{"compound": "monoclinic Pt3Si(10-1)/hexagonal LaSeF(10-10)", "method": "r2SCAN+rVV10", "remark": "this method failed a lab check: work of separation", "work of separation [J/m²]": 0.45}